{"formula": "MgCdZnSe3", "sg": "Imm2", "case": "(010) surface, 6.2 Å film", "xc": "SCAN+rVV10", "calculated band gap [eV]": 2.18}
{"formula": "Zr2PbBaO6", "sg": "No. 146", "xc": "r²SCANh", "calculated band gap [eV]": 4.29}
{"formula": "In5Au3Sb", "sg": "No. 44", "case": "(010) facet, film thickness 20.9 Å", "xc": "r²SCAN", "calculated band gap [eV]": 0.00}
{"formula": "Zn2Sn2PBi3", "sg": "No. 5", "xc": "HSE06", "remark": "doubtful", "calculated band gap [eV]": 0.23}